At the r2SCAN meta-GGA level, the (100) surface of Pb3Sn2SeTe4 (Imm2) (8.9 Å film) shows an IP of 4.5 eV.

At the GGA-PBEsol level, a CoCuAl₃(112̄0) slab (R3m) (t_film = 4.1 Å) shows a specific surface energy of 1.4 J/m2.

At the DFT-LDA level, Pt_Co in MgZrIrCo (F4̄3m) (1-in-8 replacement) shows an average DOS within approximately ±0.4 eV of the Fermi level of 0.515 states/eV per atom and a largest local magnetic moment (spin contribution) of 0.027 μ_B.

According to AM05, Zr2InAl (Pmmm) has an average volume per atom of 20 Å³/atom.

According to r²SCAN+rVV10, neutral Fe_Mn in Ti₂MnFe (Fm3̄m) (supercell size: 32 atoms, reference: pure elements) has a formation energy E_f of -0.2 eV.

At the r²SCAN+SOC level, the (110) surface of Y4ScCu5 (P4/mmm) (9.6 Å film) shows a work function of 3.3 eV.

According to r2SCAN meta-GGA, a RhNi₄(101) slab (I4/m) (t_film = 9.0 Å) has a work function of 4.6 eV.

At the BEEF-vdW level, neutral Oᵢ in Ta₂Fe₃Co (R3̄m) (supercell size: 24 atoms, reference: pure elements) (remark: doubtful: it includes the strain energy of another functional's geometry) shows a formation energy E_f of -1.1 eV.

According to r2SCAN meta-GGA, Hf₄Mn₂Fe₃Co₃ (P1̄) has an average DOS within approximately ±0.4 eV of the Fermi level of 0.541 states/eV per atom, a spin polarisation near the Fermi level of -13.48 % and a largest local magnetic moment (spin contribution) of 2.960 μ_B.

At the GAM level, Pd substituting for Ni in Hf2TiNi2 (C2/m) (1 in 14) (remark: doubtful: the cells may differ in a second way, such as a distortion that only some of them made, so their differences needn't come from the stated change) shows an average DOS within approximately ±0.4 eV of the Fermi level of 1.153 states/eV per atom.

At the r2SCAN meta-GGA level, neutral Vac_C in Zr₃VC₂ (P6₃/mmc) (36-atom simulation cell) (remark: not the ground state; doubtful: the cells may differ in a second way, such as a distortion that only some of them made, so their differences needn't come from the stated change) shows an average DOS within approximately ±0.4 eV of the Fermi level of 0.604 states/eV per atom, a spin polarisation near the Fermi level of -10.38 %, a net spin magnetisation per cell of 9.826 μ_B and a largest local magnetic moment (spin contribution) of 1.916 μ_B.

According to MS1, LaAu3As2 (P-1) has a calculated energy band gap of 0.0 eV.

According to r2SCAN meta-GGA, CsHg (P-1) has an average DOS within approximately ±0.4 eV of the Fermi level of 0.710 states/eV per atom.

At the r2SCAN meta-GGA level, neutral V_In (site 1 of 5) in In₁₂GaSn₃ (P4/mmm) (32-atom simulation cell) shows an average DOS within approximately ±0.4 eV of the Fermi level of 0.484 states/eV per atom.

According to PBEsol+DMFT, neutral Al_Fe in FeGaAl (I4mm) (27-atom simulation cell) has a max. long-lived d moment (PM state) of 0.395 μ_B and a largest equal-time local magnetic moment of any d shell of 1.665 μ_B.

According to r2SCAN meta-GGA, N_O in CdPbO₃ (R3̄) (1-in-18 replacement) has a net spin magnetisation per cell of 1.04 μ_B.

At the GGA-PBEsol level, the (010) surface of SrLa5Ag6 (Cmmm) (8.0 Å film) shows an average DOS within approximately ±0.2 eV of the Fermi level of 1.146 states/eV per atom.

At the r²SCAN+D3(BJ) level, a neutral Mo interstitial in WTiMo2S8 (Pmm2) (24-atom cell) (remark: doubtful: the cells may differ in a second way, such as a distortion that only some of them made, so their differences needn't come from the stated change) shows a displacement d_max of the most displaced host atom of 0.980 angstrom.

At the GGA-PBEsol level, Ag₃La₂GaO₆ (C2/m) (remark: doubtful: the cell and its end members may not have kept one structure) shows a mixing energy relative to AgGaO₂ and AgLaO₂ in the R3̄m structure of 94.69 meV per atom.

According to GGA-PBEsol, W₂Cr₂CN₃ (P6̄m2) has an elastic constant C33 of 841.3 GPa, an elastic constant C44 of 180.4 GPa and a VRH Poisson's ratio of 0.248.

According to GGA-PBEsol, a NbW₂Mo₈(100) slab (C2/m) (t_film = 16.8 Å) has a specific surface energy of 3.8 J/m2.

At the mTASK level, Pb_Sc in orthorhombic perovskite ScAlO₃ (1-in-8 replacement) shows a net spin magnetisation per cell of 1 μ_B and a largest local magnetic moment (spin contribution) of 0.307 μ_B.

At the GGA-PBEsol level, AlB₄N₄P (Cm) shows an average volume per atom of 8 Å³/atom.

According to r2SCAN meta-GGA, a Na₂Li₂CaBi₂(112̄0) slab (R3̄m) (t_film = 9.9 Å) has a specific surface energy of 0.5 J/m2.

According to rMS-RPBEl, a Ta₃V₃Rh₂(101̄0) slab (R32) (t_film = 10.0 Å) has a work function of 3.9 eV.

According to HISS, Sn substituting for Ga in Sr2RuGa6 (P-3) (1 in 18) has an average DOS within approximately ±0.4 eV of the Fermi level of 0.293 states/eV per atom.

According to r²SCAN-L, Br substituting for S in Ag3SF2 (C2/m) (1 in 5) has an average DOS within approximately ±0.4 eV of the Fermi level of 0.296 states/eV per atom.

According to r2SCAN meta-GGA, neutral Teᵢ in InGeGaTe₃ (P3m1) (24-atom simulation cell) has an average DOS within approximately ±0.4 eV of the Fermi level of 0.342 states/eV per atom.

At the GGA-PBEsol level, EuHgPb (P6₃mc) shows an average volume per atom of 28 Å³/atom.

According to r²SCAN+D3(BJ), ordered TaSe₀.₂₅S₁.₇₅ (Pm) has a mean separation ⟨d⟩ between selenium and its 3 closest neighbors of 2.600 angstrom and a mean separation ⟨d⟩ between sulfur and its 3 closest neighbors of 2.464 angstrom.

At the WC level, the (100) surface of Rb2PBr5 (I4mm) (11.6 Å film) shows an IP of 5.6 eV.

At the DFT-LDA level, neutral Sb_P (site 3 of 3) in GaAlPSb (Pm) (supercell size: 24 atoms, reference: pure elements) (remark: doubtful: it includes the strain energy of another functional's geometry) shows a formation energy E_f of 0.7 eV.